DFT results

Crystal; System; Method; Remark; Result
a-In–Ga–Zn–O with cation ratio In:Ga:Zn = 2:1:1; "In atom (bonded to 4 O and 1 H; to 5 O without the defect; 1.80 Å from the defect) at an O vacancy holding two H (charge +2; as one H on metal and a hydroxyl; the missing O was bonded to 1 In, 1 Ga and 2 Zn; nearest metals In at 1.8 Å, Zn at 2.0 Å, Zn at 2.2 Å, Ga at 2.4 Å and Zn at 3.6 Å)"; LAK on r2SCAN geometries; "such values missed their lab check, which had only other elements; a learned potential made the glass"; indium-115 quadrupolar coupling C_Q 103 MHz
amorphous In-Zn mixed oxide with a molar In-to-Zn ratio of 1:3; "In atom (bonded to 6 O; 3.45 Å from the defect) at an O vacancy holding two H (charge 0; as two H on metals; the missing O was bonded to 1 In and 3 Zn; nearest metals Zn at 2.1 Å, Zn at 2.1 Å, Zn at 2.3 Å, In at 2.3 Å and Zn at 3.2 Å)"; r2SCAN; "such values missed their lab check, which had only other elements; a learned potential made the glass"; "indium-115 quadrupolar coupling C_Q -139 MHz; quadrupolar asymmetry 0.73"